a 4-atom Re cluster on β-Si3N4(10-10) with 4.5 NH2 and 4.5 NH per nm², lowest flat-lying form by r²SCAN+rVV10 (remark: may include a change of the surface itself) -> shortest Re-Re distance within the cluster 2.27 Å, shortest distance to a surface N atom 2.18 Å, net Bader charge on the cluster -0.03 e, net Hirshfeld spin moment on the cluster 2.1 μB, adhesion energy against the free cluster frozen in this shape (positive if bound) 4.19 eV
SrO-terminated tetragonal SrTiO3(001), hydroxylated and reconstructed, with bridging OH (two Sr each) and lattice OH, plus 3.3 adsorbed HF per nm², 1.21 nm² cell by r²SCAN+rVV10 -> number of broken back bonds in the cell 0
MgZn3Se4 [P-43m], Bi on Zn's site, an ordered alloy, with the pure elements as reservoirs by rev-vdW-DF2 with HSE06 band edges (remark: not converged with the cell's size; not checked against measurements) -> formation energy with Fermi level in mid gap 1.86 eV, most stable charge with Fermi level in mid gap 1 e
intermediate in the aqueous cleavage of the Si-N bond of Si(OH)2F-NHSiH3 (a cluster model of silicon nitride) by HF with HCl, 3 further explicit waters, etchant at 1 mol/L, its parts already together, associative path; at this point: adduct by B3LYP-D4/C-PCM -> Si-N distance (bond to the leaving group) 1.949 Å
bare C54-phase TiSi2(001), N atom (bonded to 2 C and Ti, and to Ti of the surface; one of 2 alike) of intact adsorbed Ti(NMe2)4, coverage 0.64 per nm² by r²SCAN ΔSCF on r²SCAN+rVV10 geometries (remark: its lab check passed, but had no case like this; the thin slab distorts; the surface is metastable, as it has a lower form; partly dissociated, with a bond stretched by over 18%) -> core-level N 1s binding energy (from the Fermi level, calibrated to one measured line) 398.08 eV
SiH4* + Cl* → SiH3* + HCl* on Ru(0001) (5.9 Cl/nm² precoverage), 1.02 nm² cell by rev-vdW-DF2 (remark: this method missed its lab check on clean surfaces' barriers) -> reverse activation barrier from the separately adsorbed products 1.00 eV
added oxygen atom in amorphous Mo2C, mean over cells, without zero-point energy by r²SCAN (remark: not checked against measurements; a most stable site has a host atom moved to another place, and a lower one may have been missed; for H in metallic glasses such barriers are mostly above the measured ones; a learned potential made the glass) -> activation energy of diffusion 2.43 eV
hydrogen-terminated silicon (111) surface (one H per topmost atom) after replacing 2.6 hydrogen atoms per square nanometer with iodine, recoil ejection of SiI from the surface, kick along the outward normal to the group SiI as a whole, which has 3 Si-Si bonds to the surface and whose Si lies 2.48 Å below the highest atom, 1.15 nm² cell at 0 K, one trajectory after a recoil of 29.13 eV, the departing fragment being the kicked atoms with any ligands that hung on them, less any that have broken away by r²SCAN molecular dynamics -> rise of the departing fragment (at 65.32 fs) 3.53 Å
In-Ga-Zn oxide (amorphous, 2:1:2 metal atomic ratio), O vacancy with one H 3.8 Å away (charge 0; as H on metal; the missing O was bonded to 2 In and 1 Zn; the metals nearest to the vacant site are Zn at 1.6 Å, Ga at 1.8 Å, Zn at 2.2 Å, Zn at 3.1 Å and In at 3.1 Å) by HSE (remark: not checked against measurements; a learned potential made the glass) -> energy relative to the mean of the two neighbouring charge states (positive if this form is never stable) 1.61 eV
non-crystalline In-Zn oxide of metal composition In:Zn = 5:1, O atom (bonded to 3 In and 1 Zn; 2.85 Å from the defect) at an O vacancy with one H 2.3 Å away (charge -1; as H on metal; the missing O was bonded to 1 In and 2 Zn; the metals nearest to the vacant site are Zn at 1.5 Å, Zn at 1.6 Å, In at 1.8 Å, In at 3.0 Å and In at 3.7 Å) by LAK on r²SCAN geometries (remark: such values missed their lab check; a learned potential made the glass; it may ionize in a larger cell; metals trap two of the electrons, and in HSE06 such forms are almost never as stable as charge +1) -> quadrupole coupling C_Q of ¹⁷O 1.54 MHz
cubic ZrC [Fm-3m], B diffusing interstitially by r²SCAN (remark: not checked against measurements) -> migration barrier for diffusion in three dimensions (without zero-point energy) 0.38 eV, migration barrier for diffusion in three dimensions (with zero-point energy) 0.38 eV
the reaction Ni(iPr-dad)2* → Ni(iPr-dad)* + iPr-dad* on Al/Ni-terminated NiAl(110) precovered with 4.9 C2H5 per nm², 1.64 nm² cell, iPr-dad: 1,4-diisopropyl-1,4-diazabutadiene by harmonic transition-state theory on RPBE//rev-vdW-DF2 (remark: a lower path may have been missed; may be too fast, as any rise to the separated fragments isn't counted) -> log10 of the reaction probability per collision from the gas (300 °C, if the layer doesn't block it) -33.7
Al3Ir [P63/mmc], free-standing 0.63 nm diameter [0001] nanowire, 16 atoms per repeat, as Al12Ir4, in a competing spin state with moments of up to 0.12 μB that sum to 0.3 μB by r²SCAN (remark: not checked against measurements; partly reconstructed from the ideal cut; another spin state competes) -> ballistic conductance per cross-sectional area (300 K, current along the wire) 0.593 ×10¹⁵ S/m²
HCOOH* dissociation into HCO* and OH* on Mo(321) with 1.2 preadsorbed C6H6 per nm², 1.67 nm² cell by r²SCAN+rVV10//rev-vdW-DF2 (remark: the same calculation in rev-vdW-DF2 missed its lab check on clean surfaces' barriers; any barrier to entering the layer is left out) -> energy of the transition state relative to the gas-phase reactant -1.83 eV
non-crystalline In-Zn oxide of metal composition In:Zn = 1:2, O atom (bonded to 2 In and 3 Zn at 1.96 to 2.46 Å), defect-free, quenched sample 7 by r²SCAN with semicore states (remark: such values missed their lab check; a learned potential made the glass) -> quadrupole coupling C_Q of ¹⁷O -2.11 MHz
gas-phase silylation Ti(CH3)2Cp2 + SiH4 → Ti(SiH3)(CH3)2Cp + CpH by transition-state theory with Eckart tunneling on ωB97M-V//ωB97X-D3(BJ) (remark: not checked against measurements; part of the path wasn't followed, so the barrier may be higher) -> log10 of the rate constant in cm³ molecule⁻¹ s⁻¹ (100 °C, high-pressure limit) -45.9, log10 of the rate constant in cm³ molecule⁻¹ s⁻¹ (200 °C, high-pressure limit) -39.4, log10 of the rate constant in cm³ molecule⁻¹ s⁻¹ (300 °C, high-pressure limit) -35.0, log10 of the rate constant in cm³ molecule⁻¹ s⁻¹ (400 °C, high-pressure limit) -32.0
the aqueous cleavage of the Ti-N bond of Ti(NH2)3-NHTi(NH2)3 (a cluster model of a nitrogen-rich nitride of Ti) by water, 3 further explicit waters, in pure water, hydrolysis by PBE0-D3(BJ)/SMD//B3LYP-D4 (remark: this method missed its lab check; includes the metal's uptake of water; the metal may hold too few waters; forms with a further bridge, which can be much lower, were left out) -> Gibbs energy of the reactant complex relative to the separated reactants (25 °C) -366.9 kJ/mol, Gibbs energy of the transition state relative to the separated reactants (Ti-N breaks, 25 °C) -340.5 kJ/mol
aqueous cleavage of the Si-C bond of SiF3-CH=CH2 (a cluster model of a low-k film, as made or after a plasma) by water, 3 further explicit waters, in pure water, associative path by PBE0-D3(BJ)/SMD//B3LYP-D4 (remark: this method missed its lab check) -> Gibbs energy barrier at 25 °C (largest rise from the reactants or any minimum reached first) 109.2 kJ/mol, log10 of the Eyring rate per bond in s⁻¹ (25 °C, in pure water) -6.3
α-cristobalite SiO2(101) at a hydroxyl coverage of 4.9 nm⁻² (one OH per silanol Si), reaction O-SiCl3* + H2O2 → O-SiCl2(OOH)* + HCl (co-reactant's ligand exchange; following O-H* + SiCl4 → O-SiCl3* + HCl; the grafted Si is bonded to one O of the surface), 1.63 nm² cell by transition-state theory on rev-vdW-DF2//r²SCAN+rVV10 (remark: r2SCAN+rVV10 missed its lab check on barriers) -> log10 of the rate constant of crossing the barrier in s⁻¹ (from the adsorbed state, 300 °C) 4.6, log10 of the rate constant of crossing the barrier in s⁻¹ (from the adsorbed state, 400 °C) 5.5
hexagonal GaN, Li_{i}-Mn_{Ga} pair, in its lowest form at each charge by DD-r²SCAN (remark: the pair may not be bound; not checked against measurements) -> relaxation volume (charge +2, Fermi level at the valence band top) 5.4 Å³, relaxation volume (charge +2, Fermi level at the conduction band bottom) 17.5 Å³, slope of the formation energy with tensile biaxial strain in the (001) plane (charge +2, Fermi level at the valence band top) -201 meV/%, slope of the formation energy with tensile strain under uniaxial stress along [100] (charge +2, Fermi level at the valence band top, minimum over orientations) -84 meV/%, slope of the formation energy with tensile strain under uniaxial stress along [100] (charge +2, Fermi level at the valence band top, maximum over orientations) -36 meV/%
the aqueous equilibrium [Ti(C5H7O2)(OH)3(H2O)] + C5H8O2 ⇌ [TiO(C5H7O2)2(H2O)] + 2 H2O, ligand, in any protonation state: acetylacetonate by r²SCAN-D4/SMD//B3LYP-D4 with no outer waters (remark: not checked against measurements, and ωB97M-V/SMD's mean absolute error on binding constants is 9.3 log units) -> log10 of the equilibrium constant at 25 °C 4.5
aqueous redox couple [AsO2(C2O4)(OH)]²⁻/[AsO(C2O4)(OH)]²⁻, written as [AsO2(C2O4)(OH)]²⁻ + 2 H⁺ + 2 e⁻ ⇌ [AsO(C2O4)(OH)]²⁻ + H2O, ligand, in any protonation state: oxalate by r²SCAN-D4/SMD//B3LYP-D4 with 12 explicit outer waters (remark: the method's mean absolute error on like measurements is 0.30 V) -> standard reduction potential vs SHE 0.35 V
initially bare Si0.5Ge0.5(100), with buckled dimers (p(2×2)), after adsorbing 1.6 Cl per nm², reaction 1/2 Cl2(g) → Cl(surface), 1.23 nm² cell by HSE06//r²SCAN+rVV10 (remark: r2SCAN+rVV10 missed its lab check on metals; one random arrangement of the alloy) -> mean reaction energy (from zero up to this coverage) -2.38 eV
4H-SiC, Va_{C}-S_{C} pair, in its lowest form at each charge by r²SCAN (remark: not checked against measurements) -> lowest principal value of the elastic dipole (positive if it expands the crystal) (charge 0) -6.8 eV, middle principal value of the elastic dipole (positive if it expands the crystal) (charge 0) 19.6 eV, highest principal value of the elastic dipole (positive if it expands the crystal) (charge 0) 23.6 eV
interstitial O near the interface of Al2O3 on cation-terminated In0.5Ga0.5As(001), 5.8 Å into the amorphous Al2O3 from interface 1, the upper cation-terminated (001) face of In0.5Ga0.5As against Al2O3, bonded to 2 Al + 1 O at charge 0, bonded to 3 Al at charge -2 by HSE (remark: one site in one model) -> net spin moment (charge state 0) 0.00 μB, length of the O atom's shortest bond, to O (charge state 0) 1.445 Å, intrinsic atomic orbital (IAO) charge of the O atom (charge state 0) -0.44 e
beta-Ga2O3 [C2/m], Fe on Ga's site next to S on O's site, charge 0, spin 5/2, on the O site with 3 Ga at a mean 1.91 Å and the Ga site with 6 O at a mean 2.00 Å, about C1 symmetry, nucleus: O with 2 Ga at 1.84 Å and 1 Fe at 1.94 Å, 1.94 Å from the atom with the most spin by HSE -> net p spin on the atom (in its PAW sphere) 0.092 electrons
diamond(111), with one H on each top C atom, ordered monolayer of the alkene C12H7F17 (C-H* + R-CH=CH2 → C-CH2CH2R*, R = 1H,1H,2H,2H-perfluorodecyl), 2.61 molecules per nm², 1 per cell by rev-vdW-DF2 -> number of gauche bonds in the tails 0 per cell, mean number of bonds to the surface 1 per molecule, bond length from the molecule's C to the surface's C 1.58 Å
InGaZnO4 in a low-density amorphous state at 5.24 g/cm³, O atom (bonded to 1 In and 2 Ga; to 2 In and 2 Ga without the defect; 1.68 Å from the defect) at an O vacancy (charge +2; the missing O was bonded to 1 In and 2 Ga; nearest metals Ga at 2.0 Å, In at 2.6 Å, Zn at 2.8 Å, Ga at 2.8 Å and Ga at 3.2 Å) by r²SCAN (remark: not checked against measurements; a learned potential made the glass; includes a lasting rearrangement of the glass; without the cell's charged background, about 0.2 eV higher per unit of positive charge; with the core hole its sign may differ) -> initial-state O 1s binding-energy shift (relative to its element's mean in the defect-free film) 0.47 eV, initial-state O 1s binding-energy shift (relative to the same atom without the defect) 0.27 eV
WC [P-6m2], Fe migration by the vacancy mechanism, on W's site, paired with a vacancy of W by optB86b-vdW on r²SCAN geometries -> magnetic moment of Fe (at the transition state) 0 μB
rearranged form of bare monoclinic HfO2(001), recoil ejection of Hf from the surface, kick along the outward normal to the Hf atom, which has 5 Hf-O bonds to the surface and lies 0.92 Å below the highest atom, 1.06 nm² cell at 0 K, one trajectory after a recoil of 15.09 eV, the departing fragment being the kicked atoms with any ligands that hung on them, less any that have broken away by r²SCAN molecular dynamics (remark: may be off, as the trajectory didn't conserve energy well) -> greatest force pulling the departing fragment back 5.57 eV/Å, rise of the departing fragment at the greatest force 2.37 Å
porous OSG low-k dielectric (SiCOH) with Si:CH3 = 3:2 (represented by Si27C18O45H54), reaction Si-O + H2S → Si-SH + H-O of one molecule with one Si-O bond, at one 1.61 Å bond picked for a low transition state, with the attacked Si bonded to 4 O, and the leaving O to 2 Si at an angle of 146° to the bond, in the product by r²SCAN+rVV10 (remark: the glass is a bond-switching model) -> distance from the attacked Si to the leaving O 3.40 Å, distance from the attacked Si to the molecule's S 2.13 Å, distance from the molecule's S to the transferred H 3.25 Å, distance from the leaving O to the transferred H 0.97 Å
HfSiO4 [I41/amd], La on Hf's site next to interstitial H, charge -1, spin 1/2, about C1 symmetry, nucleus: Hf with 8 O at 2.10 to 2.40 Å, 4.07 Å from the atom with the most spin by r²SCAN on HSE06 geometries (remark: this charge is never the stable one; the isotropic part lacks core polarization) -> isotropic ¹⁷⁷Hf hyperfine coupling a 20.6 MHz, axial ¹⁷⁷Hf hyperfine coupling b (A∥ = a + 2b) 1.57 MHz